Computed values

compound & symmetry & case & method & remark & result \\
\hline
CaSnSe$_{3}$ & R$\bar{3}$ & - & r2SCAN+rVV10 & - & rms displacement along one axis at 298 K (Ca) 0.120 Å; rms displacement along one axis at 298 K (Sn) 0.107 Å; rms displacement along one axis at 298 K (Se) 0.115 Å \\
YNiIn2 & Cmcm & - & r²SCAN & - & compliances at 0 K (S11) 12.6 1/TPa; compliances at 0 K (S22) 9.24 1/TPa; compliances at 0 K (S33) 13.8 1/TPa; compliances at 0 K (S12) -2.09 1/TPa; compliances at 0 K (S13) -7.47 1/TPa; compliances at 0 K (S23) -2.48 1/TPa \\
kermesite (Sb$_{2}$OS$_{2}$) & - & - & r2SCAN and r2SCAN+rVV10 & - & static dielectric constant 27.8 \\
hexagonal ZrO & P$\bar{6}$2m & mobile holes (h⁺) & r2SCAN + SOC & The undoped crystal's own electrons and holes change the coefficient by 10 μV/K or more up to 10²⁰ per cm³ at 300 K, up to 10²¹ at 600 K and up to 10²¹ at 900 K, and the second set's often at heavier doping and lower temperature too. Those values hang on the overlap, and on giving electrons and holes the same relaxation time. r2SCAN can close a real gap. HSE06 gives these bands no gap & Seebeck coefficient at 900 K (doping 1e+18 per cm³) 2 μV/K; Seebeck coefficient at 900 K (doping 1e+19 per cm³) 4 μV/K; Seebeck coefficient at 900 K (doping 1e+20 per cm³) 25 μV/K; Seebeck coefficient at 900 K (doping 1e+21 per cm³) 67 μV/K \\
Ba$_{4}$OI$_{6}$ & P6$_{3}$mc & - & r2SCAN+rVV10 and r2SCAN & - & largest longitudinal e 0.16 C/m²; largest longitudinal d 7.0 pC/N; largest shear d 7.2 pC/N; size of hydrostatic d 1.6 pC/N; largest longitudinal g 91.4 mV m/N; largest thickness coupling k2 0.9 % \\
HgSnS & P2$_{1}$/m & - & r2SCAN + SOC & The undoped crystal's own electrons and holes change the coefficient by 10 μV/K or more up to 10²⁰ per cm³ at 300 K, up to 10²⁰ at 600 K and up to 10²⁰ at 900 K, and the second set's often at heavier doping and lower temperature too. Those values hang on the overlap, and on giving electrons and holes the same relaxation time. r2SCAN can close a real gap. HSE06 gives these bands no gap & undoped carriers of each sign (300 K) 5.6e+19 per cm³; undoped carriers of each sign (600 K) 8e+19 per cm³; undoped carriers of each sign (900 K) 1.2e+20 per cm³ \\
hydrophilite (CaCl$_{2}$) & - & free carriers (electrons) & r2SCAN + SOC & - & Seebeck coefficient at 600 K (doping 1e+18 per cm³) -605 μV/K; Seebeck coefficient at 600 K (doping 1e+19 per cm³) -408 μV/K; Seebeck coefficient at 600 K (doping 1e+20 per cm³) -226 μV/K; Seebeck coefficient at 600 K (doping 1e+21 per cm³) -122 μV/K \\
Li2NbF6 & P-31m & - & r2SCAN and HSE06 & - & electronic permittivity 2.29; ionic permittivity 5.57; refractive index 1.51; birefringence 0.010; reflectance below the gap 0.042; electronic polarisability 6.95 Å³ per formula unit \\